Simulation summary

HSE06 run on YCrF6 in Fm-3m finished: largest local spin magnetic moment μ_spin = 2.853 μB
LDA run on MgNiCuZn in F-43m, at 5 GPa finished: lowest ω_opt(Γ) (< 0 if imaginary) = 170.3 cm^-1
PET-OMat-S (machine-learned potential) run on CaScS2 in R-3m finished: lowest ω_opt(Γ) (< 0 if imaginary) = 177.7 cm^-1
PBEsol run on Sc2RuIr in Cmmm (remark: doubtful: it relaxed to a cell whose proportions differ from the given one's by over 8%) finished: density of states N(E) averaged over approximately EF ± 0.4 eV = 0.523 states/eV per atom
PBEsol run on MgCdZn4O6 in P3m1 finished: elastic-constant Debye temperature TD = 361.7 K
HSE06 run on CaLuS2 in R-3m, No. 166 (remark: doubtful: it includes the strain energy of another functional's geometry) finished: enthalpy of formation = -2.15 eV/atom
r2SCAN run on NbVMo2 in P4/mmm, No. 123 finished: volume = 15.5 Å^3/atom
OFR2 run on NbPt in Amm2, No. 38 finished: enthalpy of formation = -0.52 eV/atom
LDA run on NiZnGe in Imma, No. 74 (remark: doubtful: it includes the strain energy of another functional's geometry) finished: enthalpy of formation = -0.09 eV/atom
PBEsol run on ordered InP0.8Sb0.2 in R3m, No. 160 finished: bulk modulus B = 60 GPa
HSE06 run on YP5 in P21/m, No. 11, uniaxially strained by +1.6% along [010], zero transverse strain finished: calculated electronic band gap = 0.71 eV
SevenNet-l3i5+D3(BJ) (machine-learned potential) run on Al2NP in Pmc21 finished: bulk modulus B = 114 GPa
PET-OMat-S (machine-learned potential) run on Y4Rh3Pd in P4/mmm, No. 123 finished: volume = 20.6 Å^3/atom
HSE06 run on wurtzite MgSe in P63mc, No. 186 (remark: without LO-TO splitting) finished: highest phonon wavenumber at q = 0 (without LO–TO splitting) = 293 cm^-1
r2SCAN run on MgPb2S2Se in I4/mmm, No. 139 finished: hole effective mass (harmonic mean over directions) = 0.418 m_0, median optical transition energy E_med = 3.861 eV
r2SCAN run on MgZn2P2 in P-3m1, No. 164 finished: lowest ω_opt(Γ) (< 0 if imaginary) = 98.81 cm^-1
PBEsol run on Hg2Zn3S2Te3 in R3m, No. 160, applied [1-100]–[11-20] shear of +1.5% finished: elastic strain energy = 0.280 meV per atom, shear stress = 0.264 GPa
HSE06 run on Cd3Mg3S4Te2 in P3m1, No. 156 finished: me* = 0.20 m_0
LDA run on epsilon-FeSi-type NiSi, +2.4% [111] uniaxial strain finished: density of states N(E) averaged over approximately EF ± 0.2 eV = 0.339 states/eV per atom, elastic strain energy = 4.130 meV per atom, stress along the uniaxial loading direction (positive for tension) = 4.770 GPa
r2SCAN run on H4PF in P-43m, No. 215 finished: ω_max(Γ) of the simulation cell = 2301 cm^-1
HISS+SOC run on Pd7Au in Fm-3m, No. 225 finished: density of states N(E) averaged over approximately EF ± 0.2 eV = 1.274 states/eV per atom
SG4 run on V7Ir in I4/mmm, No. 139 finished: density of states N(E) averaged over approximately EF ± 0.2 eV = 0.884 states/eV per atom
r2SCAN run on LaNi2Si in R-3m finished: density of states N(E) averaged over approximately EF ± 0.2 eV = 0.608 states/eV per atom, Fermi-surface average of vF = 4.590 10⁵ m/s
HSE06 run on CoNi3Mn4 in Im-3m, No. 229 finished: volume = 12.7 Å^3/atom